Calculated properties

BaPt4In in F-43m, no. 216, In_Ba^{×}, 24-atom host supercell; TASK; mean density of states in a window of roughly ±0.4 eV centred on EF: 0.384 states/eV per atom
ZrNiSi2 in Cmcm, no. 63, Al_Ni, site fraction 1/8; HSE06; mean density of states in a window of roughly ±0.4 eV centred on EF: 0.257 states/eV per atom
SbSeI in Pnma, Te substituting for I, 12.5% Te; r²SCAN+rVV10; net spin magnetic moment per cell: 1 μB; maximum local spin moment: 0.400 μB
ordered In0.75Ga0.25P0.5Sb0.5 in P1, no. 1, Zn_Ga, site fraction 1/4; PET-OMat-S (machine-learned potential); substitutional energy: 0.2 eV
ZrMo2Se4Te2 in Cm, no. 8, freestanding sheet, 1L; HSEsol; calculated electronic band gap: 0.4 eV
Y4InSeS2 in I-4m2, no. 119; r²SCAN+D3(BJ); cell volume per atom: 24 Å3/atom
Ba2CuN2 in I4/mmm, no. 139, B_i^{×}, 25-atom host supercell; HSE06; mean density of states in a window of roughly ±0.4 eV centred on EF: 0.319 states/eV per atom
Sr3Hf3HO8 in I4, no. 79, far configuration; LDA (remark: doubtful: the cell's symmetry or starting geometry may have kept it from a lower structure); calculated largest gap near EF: 3.503 eV; calculated energy gap between occupied and unoccupied states: 0.000 eV